DFT results

We ran r2SCAN+rVV10 shifted to the HSE06 gap on C12H8FeMoN2O4 (space group P21/m) and found that its refractive index at long wavelengths is 2.16, its electronic permittivity is 4.66, its refractive index at 589 nm is 1.94, its birefringence at long wavelengths is 0.451, its birefringence at 589 nm is 0.817 and its onset of direct absorption at 1 per μm is 1.64 eV.
When K2CdBiH (space group P21/m) is calculated with r2SCAN+rVV10, the mean Bader basin volume (K) is 24.2 Å³, the mean Bader basin volume (Cd) is 25.9 Å³, the mean Bader basin volume (Bi) is 53.5 Å³ and the mean Bader basin volume (H) is 18.5 Å³.
When YCu2 intermetallic (space group P6/mmm) is calculated with r2SCAN meta-GGA, the states at the Fermi level per eV per atom of its element (Y 4d) is 0.83 and the states at the Fermi level per eV per atom of its element (Cu 3d) is 0.068.
When the erbium chromium boride ErCrB4 (space group Pbam) is calculated with r2SCAN meta-GGA, the nearest neighbours (B–B) is 1.72 Å, the nearest neighbours (Cr–B) is 2.26 Å and the nearest neighbours (Er–B) is 2.60 Å.
We ran r2SCAN+U on ferrous niobate (space group P42/mnm) and found that its energy above hull is 24 meV/atom and its density is 5.36 g/cm³.
When the lanthanum iron nitride La2FeN2 (space group I4/mmm) is calculated with r2SCAN meta-GGA, the bulk modulus is 113 GPa.
When Rh2AuZn9 intermetallic (space group P4/mmm) is calculated with r2SCAN meta-GGA, the resistivity times mean free path along worst axis is 20.8 ×10⁻¹⁶ Ω m².
We ran r2SCAN meta-GGA on Ag3Zn3Ga2 intermetallic (space group C2/m) and found that its states at the Fermi level is 0.21 per eV per atom.
When Hf4TiIn3 intermetallic (space group P4/mmm) is calculated with r2SCAN meta-GGA, the colour CIELAB (L*) is 75, the colour CIELAB (a*) is 0.00, the colour CIELAB (b*) is -1 and the colour CIELAB (C*) is 1.
We ran r2SCAN meta-GGA on Ba2ZnGa3Al4 (space group P-4m2) and found that its colour CIELAB (L*) is 81, its colour CIELAB (a*) is 0.00, its colour CIELAB (b*) is -2 and its colour CIELAB (C*) is 3.
When EuKP4O12 (space group P21/c) is calculated with r2SCAN meta-GGA, the magnetisation is 0.29 T.
We ran r2SCAN+U on CrVP4O14 (space group P1) and found that its energy above hull is 27 meV/atom and its density is 2.97 g/cm³.